NiAs-type aluminium phosphide, (10-10) slab, d_slab = 15.5 Å by PET-OMat-S (machine-learned potential) → surface energy 0.90 J/m²
PtIr5W2 [Amm2], neutral missing Pt atom, supercell size: 32 atoms, reference: pure elements by r2SCAN → formation energy 1.88 eV
Ta3B4 [Immm], Pd substituting for Ta (7-fold site), 1 in 15 by r2SCAN → density of states within about 0.4 eV of the Fermi level 0.243 states/eV per atom
BiHgBaRb [F-43m] by PBEsol → hole mass (harmonic mean over directions) 0.374 m_e, shear modulus (Hill average) 14.01 GPa, Young's modulus (Hill average) 34.93 GPa, elastic constant C11 37.11 GPa, elastic constant C12 15.85 GPa
Cu2Ag [Fd-3m], neutral missing Cu atom, 24-atom supercell by LDA → density of states within about 0.4 eV of the Fermi level 0.316 states/eV per atom
chalcopyrite zinc tin arsenide, Te-on-Zn substitution, 1 of 8 replaced by r2SCAN (remark: doubtful) → substitution energy 3.65 eV
Ga8Co2Mn [Cmmm], (110) slab, d_slab = 12.8 Å by PBEsol → surface energy 1.39 J/m²
AuCoHf2 [P21/m], (010) slab, d_slab = 4.2 Å by rMS-RPBEl → density of states within about 0.2 eV of the Fermi level 0.900 states/eV per atom
SnGa2Ca [P4/mmm] by OFR2 → calculated band gap 0.00 eV
Lu2YLaO6 [Pmn21] by OFR2 → onset of strong absorption (10 per μm) 4.710 eV, reflectance at 589 nm 14.44 %, refractive index at 589 nm 2.225, extinction coefficient at 589 nm 0.000, refractive index at 193 nm 2.776, extinction coefficient at 193 nm 1.001
Sr5BiAs2 [I4/mcm] by PBEsol → density of states within about 0.4 eV of the Fermi level 0.312 states/eV per atom
GaAu2BaSi [P4/nmm], (100) slab, d_slab = 4.5 Å by r2SCAN → calculated band gap 0.00 eV
Heusler GaNi2Ti [Fm-3m] by HLE17 → density of states within about 0.2 eV of the Fermi level 0.895 states/eV per atom, mean Fermi velocity 2.644 10⁵ m/s
NbMoVS6, neutral missing S atom (next to 1 Mo and 2 Nb) in a sheet, 27-atom supercell by PBEsol → density of states within about 0.4 eV of the Fermi level 0.528 states/eV per atom
PdCa3, (010) surface slab, roughly 10 Å in thickness, outermost Ca sites occupied by La by r2SCAN → work function 2.65 eV
Fe2Pt2PdMn2Ni [C2/m] by SOGGA (remark: doubtful: it includes the strain energy of another functional's geometry) → energy of mixing from Fe2Pt2PdNi3 and Fe2Pt2PdMn3 in the C2/m structure -60.15 meV/atom
Cd2Cu2Ba2S5 [C2/m], (100) slab, d_slab = 13.2 Å by PBEsol → surface energy 0.49 J/m²
Cs3PtH5 [P4/mbm], Rb substituting for Cs (14-fold site), 1 in 12 by PET-OMat-S (machine-learned potential) → substitution energy 0.15 eV
Pd5SnTe2, neutral Pd vacancy (10-fold site) in a sheet, 32-atom cell by SOGGA → density of states within about 0.4 eV of the Fermi level 0.462 states/eV per atom
Zr6N7Br [R3], pair arrangement: intermediate by HSE06 (remark: doubtful: it includes the strain energy of another functional's geometry) → interaction energy of the pair (negative for attraction) -4.310 eV
FeNi [P4/nmm], (100) slab, d_slab = 6.1 Å by vdW-DF-cx → density of states within about 0.2 eV of the Fermi level 1.126 states/eV per atom, spin polarisation near the Fermi level -66.40 %, largest spin moment on one atom 2.969 μB
spinel germanium(IV) nitride, Re-on-Ge substitution (6-fold site), 1 of 12 replaced by r2SCAN → lattice constant a 8.270 Å, mean distance from the doped site to its 6 nearest neighbours 2.062 Å, change in volume per atom 2.013 %
ScGe2TaO8 [I-4], neutral Ta-on-Ge antisite (site 1 of 2), 24-atom cell, from the pure elements by r²SCAN+D3(BJ)-ATM → formation energy -2.28 eV
Zr2SSeTe2 [Pm], sheet, 3 layers by rVV10 (remark: doubtful) → work function 4.97 eV
Bi2MnMgS4Br2 [C2/m], (010) slab, d_slab = 7.8 Å by r²SCAN+rVV10 (remark: not the ground state) → largest spin moment on one atom 4.465 μB
ordered BeGeP0.5As1.5 [C2] by MACE-MPA-0+D3(BJ) (machine-learned potential) → formation energy -0.17 eV per atom
PdFeZr2 [P4/mmm], (110) slab, d_slab = 4.5 Å by r2SCAN → surface energy 1.56 J/m²
MoW5Ta6 [Immm] by PBEsol → lattice constant a 4.534 Å, lattice constant b 6.410 Å, lattice constant c 13.61 Å, density 17.64 g/cm³, mean distance to the nearest neighbour 2.773 Å, shortest distance between two atoms 2.771 Å
Au5Pt5Ba2 [Pmmm], Pd-on-Au substitution (6-fold site), 1 of 10 replaced by PBEsol → substitution energy 0.11 eV
Al4Ag5 [I4/mmm], neutral missing Al atom, 27-atom supercell by r2SCAN → density of states within about 0.4 eV of the Fermi level 0.298 states/eV per atom
SnTiS2Se2 [P3m1], neutral missing Ti atom (site 2 of 2), 48-atom supercell by mTASK (remark: doubtful: the cell, or its vacuum, may be too small for this result) → calculated widest gap near the Fermi level 0.424 eV, calculated gap between filled and empty levels 0.424 eV
Pd5Zn [P-62m], (10-10) surface, 12.3 Å film by PBEsol → work function 4.81 eV